Simulation summary

With PBEsol on HSE06 geometries, we obtain for a complex of a N-on-O substitution and a N-on-O substitution (NO–NO) in anatase TiO2 (charge -1, spin 1/2, about C1 symmetry, nucleus: Ti with 2 N at 1.87 to 1.96 Å and 4 O at 1.96 to 2.04 Å, 1.96 Å from the atom with the most spin) (remark: this charge is never the stable one) an isotropic HFCC of titanium-47 of 2.22 MHz, a ⁴⁷Ti anisotropic hyperfine coupling b (A∥ = a + 2b) of -0.17 MHz, a nuclear quadrupole coupling constant C_Q of ⁴⁷Ti of 25.0 MHz and a Voronoi spin population of the atom of -0.036 electrons.